First-principles data

Compound, Space group, Theory, Result
barium tantalum fluoride (BaTa₂F₁₂), No. 1, r2SCAN meta-GGA, Bader volume averaged over Ba sites 24.1 Å^3; Bader volume averaged over Ta sites 8.7 Å^3; Bader volume averaged over F sites 15.4 Å^3
magnesium scandium neptunium oxide (MgScNpO₆), No. 163, r2SCAN meta-GGA, average volume per atom 12 Å3/atom